With DFT-PBEsol, we obtain for substitutional Al on the B site (Al$_{\mathrm{B}}$) in AlB2-type zirconium diboride (sublattice concentration 1/16) a substitution energy E$_{sub}$ of 3.4 eV. With r²SCAN+rVV10, we obtain for substitutional Lu on the Ta site (Lu$_{\mathrm{Ta}}$) (6-fold site) in ε-tantalum mononitride (P$\bar{6}$2m, hexagonal) (sublattice concentration 1/18) (remark: doubtful: it includes the strain energy of another functional's geometry) a substitution energy E$_{sub}$ of -0.8 eV. With DFT (LDA), we obtain for Pb substituting for Ga in spinel ZnGa2O4 (Fd-3m) (1 in 8) (remark: doubtful: it includes the strain energy of another functional's geometry) a substitution energy E$_{sub}$ of 4.5 eV. Calculations on substitutional As on the Sb site (As$_{\mathrm{Sb}}$) in Sc$_4$Ge$_2$Sb (I$\bar{4}$2d, tetragonal) (sublattice concentration 1/4) with PET-OMat-S (machine-learned potential) yield a substitution energy E$_{sub}$ of -0.8 eV.